Calculated properties

* In₃O₃(BO₃) in P6₃/m: DFT-r2SCAN volume 12.8 Å³/atom
* K₃RhH₄F₁₀ in P1̄: r2SCAN+rVV10 density 2.80 g/cm³, cohesive energy 3.71 eV/atom
* Pd₃Cu₂Zn in P3̄m1: phonons alone in r2SCAN, at 300 K mean free path of electrons at 300 K in r2SCAN 55.1 nm
* SnICl in P21/c: HSE06+D3 computed band gap 3.39 eV
* TlIn(BO₃)₂ in R3̄, temperature: 300, carriers: electrons, doping: 19: DFT-r2SCAN electronic permittivity, as AMSET was given it 3.9, static permittivity, as AMSET was given it 11.4, polar phonon's effective energy 43 meV, longitudinal modulus, as AMSET was given it 237 GPa
* ScRhP in P6̄2m: DFT-r2SCAN volume 15.1 Å³/atom
* ordered Na₀.₅Li₀.₅AgTe in Pmn2₁: r2SCAN+rVV10 formation energy -0.60 eV/atom
* CaIrP in P213: isotropic Eliashberg theory in PBEsol superconducting temperature by isotropic Eliashberg theory 0.0 K
* Sm₃SbO₇ in Cmcm: DFT-r2SCAN volume 13.8 Å³/atom
* Sc₄OsCl₄ in C2/c: r2SCAN+rVV10 density 4.38 g/cm³, energy above competing phases -79 meV/atom, cohesive energy 5.15 eV/atom
* TiCuSiAs in P4/nmm: r2SCAN+rVV10 formation energy -0.53 eV/atom
* LuMgPd₂ in Fm3̄m: DFT-r2SCAN formation energy -0.83 eV/atom